Calculated properties

atokite (Pd₃Sn), Mo at the Sn position (MoSn), sublattice concentration 1/8
functional: r²SCAN
remark: doubtful: the moment doesn't fit the electron count, so bands are partly filled on this k-mesh
net μ_spin per cell: 1.711 μ_B
maximum atom-resolved spin moment: 1.367 μ_B

Bi3Sb5P6Se2 (Cm)
functional: PET-OMat-S (machine-learned potential)
cell volume per atom: 26.2 A^3/atom

AuCu₂Zn (Pmmm, #47)
functional: r²SCAN
cell parameter a: 2.763 Å
cell length b: 3.580 Å
c-axis lattice parameter: 5.484 Å

Ge₂Sb₄S₃Te₅ (Cm, #8), Al at the Ge position (AlGe) (site 2 of 2), sublattice concentration 1/6
functional: r²SCAN
remark: doubtful: the moment doesn't fit the electron count, so bands are partly filled on this k-mesh
net μ_spin per cell: 0.778 μ_B
maximum atom-resolved spin moment: 0.147 μ_B

Mn₁₁FePt₄Pd₂Ni₂ (I4mm, #107)
functional: GGA-PBEsol
remark: doubtful
cell volume per atom: 13.2 A^3/atom

Hf₃RhCu₂, film with its surfaces parallel to the (110) planes, thickness ≈ 9 Å, indexed as {110} in the underlying cubic cell, Ag substituted for the outermost Cu
functional: HSE
electron work function: 4.24 eV

LaZnPO (P4/nmm, #129)
functional: BEEF-vdW
calculated VBM–CBM gap: 0.74 eV
experiment: band gap = 1.5 eV (approximate)

Tl₂CrF₆(101̄1) surface (P3̄m1, #164), film 10.4 angstroms in thickness
functional: r2SCAN+rVV10
EA: 6.73 eV